DFT results

Task: estimate the r2SCAN+D3(BJ) result for AlNbO₄ (space group I-4m2) (Imm2 before geometry optimization).
Answer: minimum optical phonon frequency ω_min at the Γ point (imaginary modes negative) 176.6 1/cm, one-third of the trace of the high-frequency dielectric tensor 4.537, mean long-wavelength refractive index 2.130 and optical anisotropy Δn (n_e − n_o) 0.009

Task: estimate the HSE06 result for Zr₂Ru₃PdSi₃ (space group Amm2).
Answer: DOS near E_F (about ±0.2 eV) 0.475 states/eV per atom